DFT results

With PET-MAD-S 1.6 (machine-learned potential), we obtain for IrPd3As8 (space group R-3) a volume of 18 Å3/atom.
Calculations on LiAuP2 (space group C2/m) with HSE06 yield a calculated largest energy gap near the Fermi level of 0.750 eV and a calculated highest occupied to lowest unoccupied eigenvalue gap of 0.750 eV.
With rev-vdW-DF2, we obtain for WAl(001) (space group P4/nmm) (11.6 Å film) (remark: doubtful: it includes the strain energy of another functional's geometry) a surface energy γ of 1.5 J m⁻².
With r2SCAN+SOC, we obtain for palladium-site lithium in Sc4RhPd2In (space group R-3m) (1 in 8) a density of electronic states g(E) within roughly 0.4 eV on either side of the Fermi level of 0.593 states/eV per atom.
With PBEsol, we obtain for a neutral tellurium vacancy defect (site 2 of 2) in ordered ZnS0.4Se0.2Te0.4 (space group Cm) (30-atom cell, from the pure elements) a defect formation energy of 2.7 eV.
Calculations on the (100) surface of UIrSi3 (space group I4mm) (4.1 Å film) with LDA yield a density of electronic states g(E) within roughly 0.2 eV on either side of the Fermi level of 1.683 states/eV per atom, a spin polarization near EF of 70.42 % and a maximum local spin moment of 1.658 Bohr magnetons.
Calculations on silver-site tellurium in delafossite silver indium oxide (space group R-3m) (25% Te) with LDA (VWN) (remark: doubtful: the cells may be in different spin or electronic states, so their differences needn't come from the stated change) yield a calculated highest occupied to lowest unoccupied eigenvalue gap of 0.000 eV.
Calculations on RbAlS2 (space group Ama2) with PBEsol yield a formation energy of -1.3 eV/atom.
Calculations on silicon-site germanium in chalcopyrite zinc silicon diarsenide (1 in 8) with MACE-MPA-0 (machine-learned potential) yield an energy of substitution of 0.1 eV.
With HSE06, we obtain for Rb3LiAg2BiSb (space group Pm) (remark: doubtful: the differences between the cells may be largely numerical noise or rounding) an a-axis lattice constant of 7.035 angstrom.
With r2SCAN+SOC, we obtain for a neutral scandium-on-gallium antisite in Sc2AgGa (space group Fm-3m) (32-atom cell, from the pure elements) (remark: doubtful: it includes the strain energy of another functional's geometry) a defect formation energy of 2.8 eV.
With r2SCAN+D3(BJ), we obtain for neutral interstitial sulfur in ordered Hf0.75Zr0.25S1.25Te0.75 (space group P3m1) (48-atom cell) a maximum atomic displacement in the host lattice of 1.046 angstrom.